First-principles data

According to hybrid DFT (HSE06), Pt2TeSe (P4/mmm) has a mean density of states in a window of roughly ±0.2 eV centred on E_F of 0.372 states/eV per atom and a Fermi velocity averaged over the Fermi surface of 14.21 10⁵ m/s.
At the AM05 level, SrPdCu4 (P-6m2) (remark: doubtful: the k-mesh, or the interpolation on it, may be too coarse) shows a mean density of states in a window of roughly ±0.2 eV centred on E_F of 0.296 states/eV per atom.